DFT results

Within PET-OMAD-S (machine-learned potential), strontium zincate (SrZnO2) (R-3m, rhombohedral) (under 12 GPa) is found to have a wavenumber of the lowest-lying optical phonon at the Brillouin zone centre (negative if imaginary) of 104.1 1/cm. LuMoO4I (C2/m, monoclinic) was studied in PET-MAD-S 1.6 (machine-learned potential), where its wavenumber of the lowest-lying optical phonon at the Brillouin zone centre (negative if imaginary) equals 32.90 1/cm. Bi2O2Se (I4/mmm) was studied in LDA, where its wavenumber of the lowest-lying optical phonon at the Brillouin zone centre (negative if imaginary) equals 41.75 1/cm. trizirconium tetranitride (Zr3N4) (R-3m, rhombohedral) was studied in BEEF-vdW, where its wavenumber of the lowest-lying optical phonon at the Brillouin zone centre (negative if imaginary) equals 65.73 1/cm. Cs2Au6Se3S (Cm) was studied in PBEsol, where its wavenumber of the lowest-lying optical phonon at the Brillouin zone centre (negative if imaginary) equals 18.00 1/cm, its average high-frequency dielectric constant equals 6.628 and its mean long-wavelength refractive index equals 2.575. RbLiCdS2 (I-4m2) was studied in PBEsol, where its wavenumber of the lowest-lying optical phonon at the Brillouin zone centre (negative if imaginary) equals 52.05 1/cm, its average high-frequency dielectric constant equals 4.619 and its mean long-wavelength refractive index equals 2.149. BaAg3Pb (I4mm, tetragonal) was studied in WC, where its wavenumber of the lowest-lying optical phonon at the Brillouin zone centre (negative if imaginary) equals -36.71 1/cm. Within PBEsol, ordered Si0.5Ge0.5O2 (Pnc2, orthorhombic) is found to have a wavenumber of the lowest-lying optical phonon at the Brillouin zone centre (negative if imaginary) of 231.8 1/cm, an average high-frequency dielectric constant of 4.014 and a mean long-wavelength refractive index of 2.003. Within r2SCAN, dicobalt nitride (Co2N) (Pnnm, orthorhombic) ([010], [100] shear strain component = +5.4%) is found to have a wavenumber of the lowest-lying optical phonon at the Brillouin zone centre (negative if imaginary) of 120.6 1/cm. ordered Cd0.75Zn0.25Se (Amm2, orthorhombic) ([010], [100] shear strain component = +2.4%) was studied in r2SCAN, where its wavenumber of the lowest-lying optical phonon at the Brillouin zone centre (negative if imaginary) equals 33.80 1/cm. ordered In0.5Ga0.5Sb0.5P0.5 (P4/nmm, tetragonal) (keeping the InGaSbAs lattice) was studied in r2SCAN, where its wavenumber of the lowest-lying optical phonon at the Brillouin zone centre (negative if imaginary) equals 35.32 1/cm. Within r2SCAN, HfSn2PtS8 (C2/m, monoclinic) (+1.5% equibiaxial strain in (100)) is found to have a wavenumber of the lowest-lying optical phonon at the Brillouin zone centre (negative if imaginary) of -27.79 1/cm. TiV2Sb (Ama2) was studied in PBEsol, where its wavenumber of the lowest-lying optical phonon at the Brillouin zone centre (negative if imaginary) equals 94.00 1/cm. Within Stillinger-Weber (force field), ordered Hg0.25Zn0.75S0.5Se0.5 (Pm, monoclinic) is found to have a wavenumber of the lowest-lying optical phonon at the Brillouin zone centre (negative if imaginary) of 64.51 1/cm. ordered AuGaSe0.5S1.5 (Cm, monoclinic) was studied in HSE06, where its wavenumber of the lowest-lying optical phonon at the Brillouin zone centre (negative if imaginary) equals 56.23 1/cm. BiSCl (P3m1) was studied in rev-vdW-DF2, where its wavenumber of the lowest-lying optical phonon at the Brillouin zone centre (negative if imaginary) equals 100.8 1/cm, its mean κ_lat (T = 300 K) equals 3.007 W/mK, its basal-plane (⊥ c) lattice thermal conductivity at T = 300 K equals 3.994 W/mK, its κ_L along the c axis at 300 K equals 1.034 W/mK and its average lattice thermal conductivity of the isotopically pure crystal at 300 K equals 3.016 W/mK.